DFT results

[AM05] orthorhombic BaSi2 in Pnma, +1.5% uniaxial strain along [001], other dimensions held: theoretical bandgap = 0.83 eV; vs lab value: unstrained BaSi2 (orthorhombic BaSi2 type, Pnma): band gap = 1.3 eV (300 K, indirect)
[DFT-PBEsol] Ti2NbCu in #225, cell parameters taken from Ti2NbPd: electron-phonon coupling strength λ = 0.497, electron mean free path at 300 K = 2.927 nm